* AsCr2PS8, 2D sheet: DFT (PBE) (remark: doubtful: it includes the strain energy of another functional's geometry) ΔE_mix vs. isostructural 2D CrPS4 and 2D CrAsS4 2.731 meV atom⁻¹